Calculated properties

HSE06 predicts that Mg3Ru2Ga3 (space group P-62m, #189) has a density of states within about 0.4 eV of the Fermi level of 0.367 states/eV per atom.

PBEsol predicts that Ru substituting for Rh (site 1 of 2) in Ti2CrRh2CoAl2 (space group P-4m2, #115) (1 of 8 replaced) (remark: doubtful) has a density of states within about 0.4 eV of the Fermi level of 0.561 states/eV per atom, a net spin moment of the cell of 4.89 μB and a largest spin moment on one atom of 1.773 μB.